Computed values

- Ca3 Sn1 Te4 [Pm-3m, cubic]: SG4 (remark: doubtful: the cell and its end members may not have kept one structure) formation energy referenced to the Fm-3m phases of SnTe and CaTe 20.02 meV/atom